Q: What does RPBE//rev-vdW-DF2 give for the elementary step CH3N* + * → CH2N* + H* on Ru(10-11)?
A: The activation energy (Ea) relative to the adsorbed reactant state is 0.85 eV.

Task: estimate the r2SCAN+rVV10//rev-vdW-DF2 result for the surface reaction NH3_ads → NH2_ads + H_ads on Mo(110) with 1.8 × 10¹⁴ cm⁻² of preadsorbed CH2CHCH2 (1.12 nm² cell) (remark: the same calculation in rev-vdW-DF2 missed its lab check on clean surfaces' barriers).
Answer: activation energy (Ea) relative to the adsorbed reactant state 0.67 eV, reverse barrier referenced to the products adsorbed separately 1.75 eV and ΔEa,app (covered − clean), with gas-phase reference states 0.05 eV